Y5ScAl4 (P4/mmm), (110) surface, 7.5 Å film | WC | computed band-gap energy 0.00 eV
Mg2YIn3 (Cmmm) | DFT-HSE06 | computed band-gap energy 0.00 eV
CsInVCl6 (#149) | HISS (remark: not the ground state) | computed band-gap energy 3.67 eV
ordered In0.5Ga0.5P (#26), (110) face, 10.3 Å slab | HSE12s | computed band-gap energy 2.08 eV; vs experimental value: In0.5Ga0.5P (phase not stated): band gap = 1.83 eV (p-type)